With r²SCAN, we obtain for Ni-segregated Cu(111)/Ru(0001) coincidence interface (energetically preferred site, coverage of one solute per 0.72 nm², surface cells matched 13:12, misorientation 16.1°, Ru in-plane strains -2.7% and -2.7%) (remark: an idealized interface, with no sites tried inside the Ru) a shortest Ni-Cu distance from the solute of 2.46 Å, a shortest Ni-Ru distance from the solute of 2.61 Å, a Bader charge of solute Ni of -0.06 e, a Hirshfeld magnetic moment of the nickel solute of 0.00 Bohr magnetons and a site volume of the Ni solute from Voronoi tessellation of 11.8 Å3.